With HSE06 ΔSCF, we obtain for an O atom (bonded to 2 Si at 1.63 to 1.64 Å with an angle of 139°; 2.6 Å from the defect's centre; 1.4 Å into the amorphous Si4O5N2 from the interface) at an O vacancy (charge 0; 1.3 Å into the amorphous Si4O5N2 from the interface) in a stack of Si4O5N2-covered Si(001) (remark: atoms' shifts narrowly missed their lab check; one small model of the interface) an O 1s CLS vs. the same atom with the defect absent of -0.28 eV. Calculations on a near-interface hydrogen interstitial in HfO2/SiO2/strained Si0.75Ge0.25(001) (lattice-matched in plane to Si) (6.6 Å inside Si0.75Ge0.25 from interface 4, where its bottom (001) surface meets SiO2, bonds to 2 Si in charge state +1 and to 1 Si in charge state -1) with TASK (remark: one site in one model; the same calculation in HSE06 missed its lab check) yield a spacing of the (q/q−1) and (q+1/q) charge transition levels, U_eff = ε(q/q−1) − ε(q+1/q), at q = 0 of -0.29 eV. Calculations on an In atom (bonded to 6 O at 2.10 to 2.47 Å) in non-crystalline In-Ga oxide of metal composition In:Ga = 2:1 (non-defective cell, melt-quench realization 1) with HSE06 on r2SCAN geometries (remark: such values missed their lab check, which had only other elements; a learned potential made the glass) yield a C_Q(¹¹⁵In) of 216 MHz. With r2SCAN, we obtain for a B-for-Si substitution (BSi) in TiSi2 [Fddd, no. 70] (lattice parameters ordered a < b < c) (remark: not checked against measurements) a relative formation energy of B (most stable site = 0) under extreme Ti-rich conditions, at which a native defect forms at no energy cost of 0.38 eV, a relative formation energy of B (most stable site = 0) under extreme Si-rich conditions, at which a native defect forms at no energy cost of 2.21 eV and a relative formation energy of B (most stable site = 0) at chemical potentials midway between the two limits of 1.29 eV. Calculations on gaseous Cu(NHMe)⁻ (doublet, anion of: (methylamido)copper) with ωB97X-D3(BJ) yield a Hirshfeld charge q(Cu) of -0.42 e, a Hirshfeld charge on the methylamido ligand of -0.58 e, a Hirshfeld spin on Cu of 0.91 and a Hirshfeld spin population on the methylamido ligand of 0.09. With transition-state theory on optB88-vdW//r2SCAN+rVV10, we obtain for the reaction O-H* + Si(OH)(OtBu)3 → O-Si(OtBu)3* + H2O (Si(OH)(OtBu)3 = tris(tert-butoxy)(hydroxy)silane) on methylated amorphous SiO2 with 2.8 × 10¹⁴ Si-CH3/cm² and 1.4 × 10¹⁴ OH/cm² (SiOCH model) (supercell area 1.45 nm², p_gas = 10 Pa) (remark: r2SCAN+rVV10 missed its lab check on sticking probabilities; one patch of a glass that a learned potential made; the slab may have a lower form; with estimated vibrations) a log10(r_net / s⁻¹) per site at 150 °C, competing reactions neglected of -7.4, a log10(r_net / s⁻¹) per site at 250 °C, competing reactions neglected of -6.8, a log10(r_net / s⁻¹) per site at 350 °C, competing reactions neglected of -6.3 and a log10(r_net / s⁻¹) per site at 450 °C, competing reactions neglected of -6.0. With r2SCAN-D4/SMD//B3LYP-D4, we obtain for the water-induced splitting of the Si–N linkage of Si(OH)3-NH2 (a molecular model of silicon nitride) in aqueous media (model with 2 extra explicit waters, reacting associatively in pure water) (remark: this method missed its lab check) a complexation free energy at 25 °C (reactant complex minus separated reactants) of -0.2 kJ/mol, a G(TS1) − ΣG(isolated reactants) at 25 °C (Si–O bond formation and 2 H transfers) of 38.0 kJ/mol, a G(adduct intermediate) − G(separated reactants) at 25 °C of -15.7 kJ/mol, a free energy of the second transition state (Si–N bond breaking) relative to the isolated reactants at 25 °C of -2.6 kJ/mol and a G(product complex) − G(separated reactants) at 25 °C of -49.4 kJ/mol. Calculations on V_{Co}-mediated Mg_{Co} diffusion in fluorite-type CoSi2 [Fm-3m, no. 225] (path: the lowest for long-range travel) with RPBE (remark: not checked against measurements) yield a minimum eigenvalue of ΔP_ij = P_ij(saddle) − ⟨P_ij(ground state)⟩, averaged over orientations, P being the elastic dipole tensor (positive for expansion) of 0.4 eV, a middle eigenvalue of ΔP = P_saddle − ⟨P_ground state⟩, with ⟨ ⟩ the average over orientations (positive for lattice expansion) of 6.7 eV and a largest principal value of the saddle-point elastic dipole tensor relative to the orientationally averaged ground-state dipole tensor (positive for lattice expansion) of 8.4 eV. Calculations on an oxygen–gallium divacancy (VO–VGa) in InGaZnO4 [P2/m, no. 10] (cation-ordered cell, O site with 2 Ga + 2 Zn neighbours and average bond length 1.99 Å, M = 2 μB at charge +1, M = 1 μB at charge 0) with DD-r2SCAN (remark: one charge is never the lowest (negative U); from an extrapolated curve; such barriers missed their lab check, and real ones can be far lower) yield a classical barrier for electron capture at charge state +1 (configuration-coordinate diagram) of 0.28 eV and a classical hole capture barrier at charge 0 from the configuration coordinate diagram of 0.08 eV. With HSE06 on r2SCAN geometries, we obtain for an In atom (bonded to 5 O at 2.05 to 2.34 Å) in non-crystalline In–Ga–Zn oxide with [In]:[Ga]:[Zn] = 3:1:2 (non-defective cell, melt-quench realization 5) (remark: such values missed their lab check, which had only other elements; a learned potential made the glass) a C_Q(¹¹⁵In) of -147 MHz. Calculations on a freestanding Hf0.5Zr0.5O2 membrane with (001) faces and 3 cation layers, derived from the polar oIII polymorph (Pca2_1) (P ∥ c, alternating Hf/Zr planes, 2 H2O(ads) per face and 1 H⁺ moved (P+ face → P− face) per 26 Å²) with r2SCAN on r2SCAN+rVV10 geometries (remark: not checked against measurements) yield a surface energy γ (mean of both faces, relative to the crystal and free H2O at 0 K) of -0.22 J/m2, a ΔE vs. bulk m-phase (P21/c) and free H2O at 0 K of -68.2 meV per cation, a polymorph energy of the bulk from which the slab was cut, measured from the monoclinic (P21/c) bulk of 55.3 meV per cation and an energy change per cell on H2O uptake, relative to the bare film (negative if favourable) of -8.331 eV. Calculations on gaseous Ti(CF3)Cl3 with PBE0-D3(BJ) yield a Ti-L bond length (L bound through C) of 2.132 Å, a Ti-L bond length (L bound through Cl) of 2.158 Å, an IAO partial charge of the central Ti atom of 1.19 e and a q_Bader(Ti), central atom of 2.02 e. With B2GP-PLYP-D3(BJ)//ωB97X-D3(BJ), we obtain for the gas-phase dissociation CpH → C5H5 (SMILES [C]1=CCC=C1) + H (parent molecule: cyclopentadiene) (remark: not checked against measurements) a D_0 of 4.92 eV. With r2SCAN+rVV10 on rescaled PBEsol geometries, we obtain for the solute element Mo at the (0001)-oriented free surface of Ru [P6_3/mmc, no. 194] (unreconstructed, B-type step (close-packed, triangular microfacet) on the vicinal (01-19) surface, mean terrace width 10.5 Å, alternating A and B steps, one Mo per 8.1 Å of step edge, relative to Mo substituting for a surface-layer Ru atom at the terrace centre) (remark: not checked against measurements) a substitutional site energy at a step-edge Ru position of 0.03 eV, a site energy E_site of an impurity substituting for an outermost-layer Ru atom at the bottom of the step of -0.17 eV, an energy of the adatom site at the step, with the extra Ru atom at its bulk chemical potential of 0.67 eV and a site energy as a terrace adatom (extra Ru atom referenced to the bulk) of 1.45 eV. Calculations on an ordered monolayer of the phosphonic acid C11H26NO3P (R-PO(OH)2 → RPO3H* + ½ H2, R = 11-aminoundecyl) on bare Cu(111) surface (packing density 3.64 molecules/nm², 1 per supercell) with rev-vdW-DF2 (remark: not checked against measurements) yield a reaction energy per molecule relative to the uncoated surface and gas-phase molecules (negative = favorable) of -2.23 eV, a ΔE_rxn per unit area (vs uncoated surface + gas, negative if exothermic) of -8.1 eV/nm² and a surface work function prior to functionalisation of 5.07 eV. With ωB97M-V/SMD//B3LYP-D4, we obtain for the intermediate in the aqueous cleavage of the B-O bond of [B(OH)3-OH]⁻ by H2O2 (keeping its O-O bond) (3 further explicit waters, etchant at 1 mol/L, dissociative path; at this point: with the bond broken and nothing in its place) an intrinsic atomic orbital (IAO) charge on the B center of 0.96 e and a charge of the departing O atom in the intrinsic atomic orbital basis of -0.82 e.